First-principles data

Within MACE-MPA-0 (machine-learned potential), Li2TlAsCl6 (space group R-3, no. 148) is found to have an incompressibility of 17 GPa. Within rev-vdW-DF2, K2PbBr4 (space group C2/m, no. 12) (remark: doubtful: it relaxed to a cell whose proportions differ from the given one's by over 8%) is found to have an incompressibility of 13 GPa. Y2ZnSi2 (space group Immm, no. 71) was studied in PET-MAD-S 1.6 (machine-learned potential), where its incompressibility equals 72 GPa. Within DFT (PBEsol), TaNb2Si6 (space group C222) is found to have an incompressibility of 191 GPa. Within HSE06 hybrid DFT, Ca2La4Sn2CN (space group I4/mmm, no. 139) is found to have an incompressibility of 67 GPa. Within PET-OMAD-S (machine-learned potential), Hg2AgInSe4 (space group I-42m, no. 121) is found to have an incompressibility of 51 GPa. Within DFT (PBEsol), ordered Mg0.2Cd0.2Zn0.6Se (space group Imm2, no. 44) is found to have an incompressibility of 58 GPa. Within DFT (PBEsol), Ba2Au (space group P-3m1, no. 164) is found to have an incompressibility of 13 GPa. Within vdW-DF2, Li6NO5I (space group F-43m, no. 216) is found to have an incompressibility of 55 GPa. Cs2PbSe2O8 (space group R-3m, no. 166) was studied in DFT (PBEsol), where its incompressibility equals 33 GPa. Ti6CSb2 (space group P-62m, no. 189) was studied in DFT (PBEsol), where its incompressibility equals 144 GPa. Within SevenNet-0 (machine-learned potential), Cs2FCl (space group R-3m) is found to have an incompressibility of 17 GPa. Within DFT (PBEsol), ordered Mg0.25Cd0.5Hg0.25S (space group I-42m, no. 121) is found to have an incompressibility of 60 GPa. P2Se3 (diphosphorus triselenide) (space group P-3m1, no. 164) was studied in rev-vdW-DF2, where its incompressibility equals 41 GPa. Within PET-OMat-S (machine-learned potential), Sn5C3Ge2 (space group I-4m2, no. 119) is found to have an incompressibility of 76 GPa. Pt5Ga (space group C2/m, no. 12) was studied in DFT (PBEsol), where its incompressibility equals 256 GPa.